Calculated properties

BiY₂O₂ (P-3m1, no. 164), (01-11) slab by r²SCAN (remark: on (01−11), next to O and Y) -> r2SCAN activation energy for dissociation of adsorbed H₂ 0.88 eV, dissociative adsorption barrier of gas-phase H₂ (r2SCAN) 0.78 eV, dissociative chemisorption energy of H₂ with fragments on neighbouring sites at the r²SCAN level 0.64 eV, E_TS(H₂ dissociation, r²SCAN) 0.78 eV
TiNbO₇P (Pc, no. 7) by r²SCAN -> shear modulus 73 GPa, Young's modulus E 184 GPa